DFT results

crystal & case & theory & remark & result \\
\hline
a-GaZnO (Ga:Zn = 2:1) & Zn atom (bonded to 4 O; 3.24 Å from the defect) at an O vacancy holding one H (charge +1; as H on metal; the missing O was bonded to 3 Ga; nearest metals Ga at 1.6 Å, Ga at 2.2 Å, Ga at 2.7 Å, Zn at 3.2 Å and Ga at 3.5 Å) & HSE06 on r²SCAN geometries & such values missed their lab check; a learned potential made the glass & C_Q(⁶⁷Zn) 13.8 MHz \\
vapor-phase ligand metathesis of CrO$_2$Cl$_2$ with SiH$_2$I$_2$ giving CrO$_2$ClI and SiH$_2$ClI & - & ωB97M-V//ωB97X-D3(BJ) & not checked against measurements & enthalpy change from reactants to products at 298 K -25.0 kJ/mol; ΔG$_r$ at 1 bar and 100 °C -29.9 kJ/mol; ΔG$_r$ at 1 bar and 200 °C -31.3 kJ/mol; ΔG$_r$ at 1 bar and 300 °C -32.7 kJ/mol; ΔG$_r$ at 1 bar and 400 °C -34.1 kJ/mol \\